Computed values

Calculations on Bi₂(SO₄)(TeO₃)₂ [C2/c, No. 15] with DFT (r2SCAN) yield an electrons per atom (filled shells, Bi 6s) of 1.8, a band centre from the valence band top (filled shells, Bi 6s) of -7.77 eV, an electrons per atom (filled shells, Bi 6p) of 1.2, a band centre from the valence band top (filled shells, Bi 6p) of -3.66 eV, an electrons per atom (filled shells, Te 5s) of 1.4 and a band centre from the valence band top (filled shells, Te 5s) of -7.74 eV.

With DFT (r2SCAN), we obtain for Rb₃OsO₄(OH)₂ [P2₁/m, No. 11] an electrons per atom (filled shells, Rb 4p) of 6.0, a band centre from the valence band top (filled shells, Rb 4p) of -10.70 eV, an electrons per atom (filled shells, Os 5d) of 4.8, a band centre from the valence band top (filled shells, Os 5d) of -6.26 eV, an electrons per atom (filled shells, O 2p) of 4.9 and a band centre from the valence band top (filled shells, O 2p) of -3.62 eV.

With DFT (r2SCAN), we obtain for La2Ni4Zn5 [Fmmm] an electrons per atom (filled shells, La 5d) of 2.8, a band centre from the Fermi level (filled shells, La 5d) of -2.30 eV, an electrons per atom (filled shells, La 4f) of 0.2, a band centre from the Fermi level (filled shells, La 4f) of -1.63 eV, an electrons per atom (filled shells, Ni 3d) of 9.0 and a band centre from the Fermi level (filled shells, Ni 3d) of -1.57 eV.

Calculations on FeB2 [Pnma] with DFT (r2SCAN) yield an electrons per atom (filled shells, Fe 3d) of 6.9, a band centre from the valence band top (filled shells, Fe 3d) of -2.58 eV, an electrons per atom (filled shells, B 2p) of 2.5 and a band centre from the valence band top (filled shells, B 2p) of -5.57 eV.

With DFT (r2SCAN), we obtain for TiCo4Ge6 [I-42m] an electrons per atom (filled shells, Ge 4p) of 2.8 and a band centre from the Fermi level (filled shells, Ge 4p) of -4.24 eV.

Calculations on BaSrIn₂Ge₂ [P-3m1, No. 164] with DFT (r2SCAN) yield an electrons per atom (filled shells, Ba 5p) of 5.9, a band centre from the Fermi level (filled shells, Ba 5p) of -14.04 eV, an electrons per atom (filled shells, In 5s) of 1.2, a band centre from the Fermi level (filled shells, In 5s) of -5.92 eV, an electrons per atom (filled shells, In 5p) of 2.4 and a band centre from the Fermi level (filled shells, In 5p) of -2.87 eV.

Calculations on Fe₂Co₄Zn₂C [I4/mmm, No. 139] with DFT (r2SCAN) yield an electrons per atom (filled shells, C 2p) of 3.6 and a band centre from the Fermi level (filled shells, C 2p) of -5.55 eV.

With r²SCAN+rVV10, we obtain for In₄AtBr₃ [Cmmm, No. 65] an electrons per atom (filled shells, In 5s) of 1.9, a band centre from the valence band top (filled shells, In 5s) of -3.50 eV, an electrons per atom (filled shells, In 5p) of 0.9, an electrons per atom (filled shells, At 6p) of 5.1, a band centre from the valence band top (filled shells, At 6p) of -2.87 eV and an electrons per atom (filled shells, Br 4p) of 5.3.